Simulation summary

Formula, Symmetry, Method, Remark, Result
Zn4Te3S, "Pmm2, orthorhombic", r2SCAN+rVV10, -, "hole mass in the heaviest direction 38.53 mₑ; holes' distance to the next band at their edge 0.61 eV; holes' least distance to the next band, among the states near their edge 0.15 eV; distance from the holes' edge to the other spin's 0.00 eV"
KHg(NO3)Cl2, "P63/mmc, hexagonal", r2SCAN+rVV10, or more, hole mass in the heaviest direction 50 mₑ
Sr2CoNbO6, Fm-3m, r2SCAN+U, -, "hole mass in the heaviest direction 3.97 mₑ; holes' distance to the next band at their edge 0.00 eV; holes' least distance to the next band, among the states near their edge 0.00 eV; distance from the holes' edge to the other spin's 0.00 eV"
ScGaO3, "C2/m, monoclinic", r²SCAN, -, "hole mass in the heaviest direction 10 mₑ; holes' distance to the next band at their edge 0.28 eV; holes' least distance to the next band, among the states near their edge 0.22 eV; distance from the holes' edge to the other spin's 0.00 eV"